Calculated properties

According to r2SCAN, the Cu<sub>N</sub> defect in NbN (P-6m2, #187) (chemical-potential range limited by precipitation of the pure elements or by vacancies forming spontaneously, without other compounds as competing phases) (remark: not checked against measurements) has a defect formation energy of dissolved Cu, Nb-rich chemical potentials, bulk Cu reference of 5.76 eV and a defect formation energy of dissolved Cu, N-rich chemical potentials, bulk Cu reference of 8.42 eV.
At the r2SCAN level, Li on Ni's site in NiAl (Pm-3m) (rich limits set by the pure elements or spontaneous vacancies, ignoring other compounds) (remark: not checked against measurements) shows a defect formation energy of dissolved Li, Ni-rich chemical potentials, bulk Li reference of 0.94 eV and a defect formation energy of dissolved Li, Al-rich chemical potentials, bulk Li reference of -0.11 eV.
At the r2SCAN level, an extra Mo atom in amorphous Ta50Si20N30 (relaxed from the largest voids, mean over sites) (remark: not checked against measurements; a learned potential made the glass; the glass settled further at some sites) shows a solution energy relative to bulk Mo of 0.17 eV.
According to r2SCAN, the Ag<sub>Si</sub> defect in WSi<sub>2</sub> (I4/mmm, #139) (chemical-potential range limited by precipitation of the pure elements or by vacancies forming spontaneously, without other compounds as competing phases) (remark: not checked against measurements; may not be converged with the cell's size) has a defect formation energy of dissolved Ag, W-rich chemical potentials, bulk Ag reference of 2.37 eV and a defect formation energy of dissolved Ag, Si-rich chemical potentials, bulk Ag reference of 2.84 eV.
At the PBEsol on rescaled r2SCAN geometries level, F at a vacancy trap site in Mo (Im-3m, #229) (F neighboring 5 Mo, incl. vacancy formation, μ_F from HF with H<sub>2</sub> as product) (remark: not checked against measurements) shows an E<sub>sol</sub> (no ZPE) of 4.00 eV and a zero-point-corrected dissolution energy (zero-point term from r²SCAN) of 3.93 eV.
At the optB86b-vdW on r2SCAN geometries level, the Sn<sub>Mo</sub> defect in MoSi<sub>2</sub> (I4/mmm, #139) (remark: not checked against measurements; may not be converged with the cell's size) shows a dissolution energy of Sn with elemental bulk Sn and Mo as reference states of 5.87 eV.
According to r2SCAN on r2SCAN+rVV10 geometries, one Ar atom in amorphous Si3N4 (at one cell's lowest site, centred 2.69 Å from the nearest atom of the undisturbed glass, closest contact Ar to N 2.77 Å) (remark: not checked against measurements; a learned potential made the glass) has a ΔE<sub>sol</sub> (free gas → dissolved state, negative if exothermic) of 1.26 eV.
At the r2SCAN on r2SCAN+rVV10 geometries level, one Ne atom in borophosphosilicate glass with three B and two P to 14 Si (modelled as Si28B6P4O75) (at one cell's lowest site, centred 2.86 Å from the nearest atom of the undisturbed glass, closest contact Ne to O 2.88 Å) (remark: not checked against measurements; the glass is a bond-switching model) shows a ΔE<sub>sol</sub> (free gas → dissolved state, negative if exothermic) of -0.07 eV.